We ran r²SCAN on lead chlorocarbonate (#127) and found that its strongest infrared line wavenumber is 1507 cm⁻¹, its IR intensity of the most intense mode is 2467 km/mol, its sum of IR intensities is 5676 km/mol and its maximum polar LO phonon wavenumber is 1571 cm⁻¹.
We ran r²SCAN+rVV10 and r²SCAN on aluminum monoselenide (#194) and found that its strongest infrared line wavenumber is 298 cm⁻¹, its IR intensity of the most intense mode is 422 km/mol, its sum of IR intensities is 464 km/mol and its maximum polar LO phonon wavenumber is 349 cm⁻¹.
We ran r²SCAN and HSE06 on CuMg₂TeO₆ (#1) and found that its strongest infrared line wavenumber is 516 cm⁻¹, its IR intensity of the most intense mode is 1139 km/mol, its sum of IR intensities is 6398 km/mol and its maximum polar LO phonon wavenumber is 775 cm⁻¹.
When Sc₄N₂Se₃ (#12) is calculated with r²SCAN, the strongest infrared line wavenumber is 637 cm⁻¹, the IR intensity of the most intense mode is 4669 km/mol, the sum of IR intensities is 11314 km/mol and the maximum polar LO phonon wavenumber is 778 cm⁻¹.
We ran r²SCAN+U and HSE06 on GaVF6 (R-3) and found that its strongest infrared line wavenumber is 541 cm⁻¹, its IR intensity of the most intense mode is 1165 km/mol, its sum of IR intensities is 2828 km/mol and its maximum polar LO phonon wavenumber is 686 cm⁻¹.
When calcium tetrafluoroborate (#12) is calculated with r²SCAN, the strongest infrared line wavenumber is 967 cm⁻¹, the IR intensity of the most intense mode is 1472 km/mol, the sum of IR intensities is 4959 km/mol and the maximum polar LO phonon wavenumber is 1284 cm⁻¹.
We ran r²SCAN+rVV10 and r²SCAN on ZrGeTeSe3 (Cmc21) and found that its strongest infrared line wavenumber is 193 cm⁻¹, its IR intensity of the most intense mode is 453 km/mol, its sum of IR intensities is 992 km/mol and its maximum polar LO phonon wavenumber is 276 cm⁻¹.